Calculated properties

According to DFT-r2SCAN, Sc2In3 (P4/m) has a calculated band-gap energy of 0.00 eV.

At the r2SCAN+rVV10 level, p-dichlorobenzene (C6H4Cl2) (P21/c) shows a calculated band-gap energy of 4.07 eV.